Computed values

[r²SCAN+rVV10 with HSE06 band edges] mercury cadmium telluride (HgCd₃Te₄) (space group I4̄2m, no. 121), cadmium vacancy, Wyckoff site 2b, x = 0, y = 0, z = 0.5 (remark: further charges may be stable): transition level above valence band (+2/0) = 0.07 eV, transition level below conduction band (+2/0) = 1.07 eV, transition level above valence band (0/-2) = 0.38 eV, transition level below conduction band (0/-2) = 0.76 eV
[HSE] MoErO₄Cl (space group C2/m, no. 12), chlorine-site sulfur (remark: further charges may be stable; 4f levels left out): transition level above valence band (+3/+1) = 0.78 eV, transition level below conduction band (+3/+1) = 2.97 eV, transition level above valence band (+1/0) = 2.41 eV, transition level below conduction band (+1/0) = 1.35 eV, transition level above valence band (0/-1) = 2.57 eV, transition level below conduction band (0/-1) = 1.18 eV